Calculated properties

KFe₃S₂O₁₄H₆ (space group No. 166)
functional: r2SCAN+U
depth of the other spin channel's band edge below the valence band maximum: 0.47 eV
conduction band edge splitting ΔEc between spin channels: 0.20 eV

VAgI₃ (space group No. 148)
functional: r2SCAN+U+rVV10
depth of the other spin channel's band edge below the valence band maximum: 0.64 eV
conduction band edge splitting ΔEc between spin channels: 0.07 eV

VCrIn₂O₆ (space group No. 146)
functional: r2SCAN+U
depth of the other spin channel's band edge below the valence band maximum: 1.95 eV
conduction band edge splitting ΔEc between spin channels: 0.18 eV

AmCrO₆ (space group No. 5)
functional: r2SCAN+rVV10
depth of the other spin channel's band edge below the valence band maximum: 0.28 eV
conduction band edge splitting ΔEc between spin channels: 0.90 eV

MnCa₂F₆ (space group No. 136)
functional: r2SCAN+U
depth of the other spin channel's band edge below the valence band maximum: 2.87 eV
conduction band edge splitting ΔEc between spin channels: 0.34 eV

Y₁₆Se₁₆F₁₅ (space group No. 6)
functional: DFT-r2SCAN
depth of the other spin channel's band edge below the valence band maximum: 2.12 eV
conduction band edge splitting ΔEc between spin channels: 0.03 eV

Pu₃Ba₄LiO₁₂ (space group No. 12)
functional: r2SCAN+U
depth of the other spin channel's band edge below the valence band maximum: 0.23 eV
conduction band edge splitting ΔEc between spin channels: 0.07 eV

CoNi₃Ca₄Si₈O₂₄ (space group No. 3)
functional: r2SCAN+U
depth of the other spin channel's band edge below the valence band maximum: 0.38 eV
conduction band edge splitting ΔEc between spin channels: 0.32 eV

Co₃CrP₄O₁₆ (space group No. 6)
functional: r2SCAN+U
depth of the other spin channel's band edge below the valence band maximum: 0.64 eV
conduction band edge splitting ΔEc between spin channels: 0.06 eV

PuMn₂RbBr₈ (space group No. 147)
functional: r2SCAN+U
depth of the other spin channel's band edge below the valence band maximum: 0.39 eV
conduction band edge splitting ΔEc between spin channels: 1.63 eV

BeInVF6 (space group P1)
functional: r2SCAN+U+rVV10
depth of the other spin channel's band edge below the valence band maximum: 0.27 eV
conduction band edge splitting ΔEc between spin channels: 1.27 eV

Ni(BrO₄)₂·6H₂O (space group No. 147)
functional: r2SCAN+rVV10
depth of the other spin channel's band edge below the valence band maximum: 0.13 eV
conduction band edge splitting ΔEc between spin channels: 0.01 eV

V₂NaO₄ (space group No. 15)
functional: r2SCAN+U
depth of the other spin channel's band edge below the valence band maximum: 2.38 eV
conduction band edge splitting ΔEc between spin channels: 0.93 eV

Y8Cu7MgO20 (space group P1)
functional: r2SCAN+U
depth of the other spin channel's band edge below the valence band maximum: 0.01 eV
conduction band edge splitting ΔEc between spin channels: 0.32 eV

CrSrKO₄ (space group No. 62)
functional: r2SCAN+U
depth of the other spin channel's band edge below the valence band maximum: 2.41 eV
conduction band edge splitting ΔEc between spin channels: 0.86 eV

Ni₂CoTi₃P₆O₂₄ (space group No. 1)
functional: r2SCAN+U
depth of the other spin channel's band edge below the valence band maximum: 0.82 eV
conduction band edge splitting ΔEc between spin channels: 0.00 eV

Ge₂VI₆ (space group No. 12)
functional: r2SCAN+U+rVV10
depth of the other spin channel's band edge below the valence band maximum: 0.44 eV
conduction band edge splitting ΔEc between spin channels: 0.02 eV

Am₂FeCoO₆ (space group No. 14)
functional: r2SCAN+U
depth of the other spin channel's band edge below the valence band maximum: 1.66 eV
conduction band edge splitting ΔEc between spin channels: 0.70 eV

VScCsI₆ (space group No. 149)
functional: r2SCAN+U+rVV10
depth of the other spin channel's band edge below the valence band maximum: 0.69 eV
conduction band edge splitting ΔEc between spin channels: 0.05 eV

Np₂AcK₃Se₆ (space group No. 12)
functional: r2SCAN+rVV10
depth of the other spin channel's band edge below the valence band maximum: 1.64 eV
conduction band edge splitting ΔEc between spin channels: 0.32 eV

RbCaUBr6 (space group P-31c)
functional: r2SCAN+U
depth of the other spin channel's band edge below the valence band maximum: 2.54 eV
conduction band edge splitting ΔEc between spin channels: 0.51 eV

NH₄VO(PO₄)·H₂O (space group No. 4)
functional: r2SCAN+U+rVV10
depth of the other spin channel's band edge below the valence band maximum: 1.42 eV
conduction band edge splitting ΔEc between spin channels: 0.73 eV

UZnCsS₃ (space group No. 63)
functional: r2SCAN+rVV10
depth of the other spin channel's band edge below the valence band maximum: 2.99 eV
conduction band edge splitting ΔEc between spin channels: 0.18 eV

Bi₁₆O₂₅ (space group No. 121)
functional: DFT-r2SCAN
depth of the other spin channel's band edge below the valence band maximum: 0.12 eV
conduction band edge splitting ΔEc between spin channels: 1.41 eV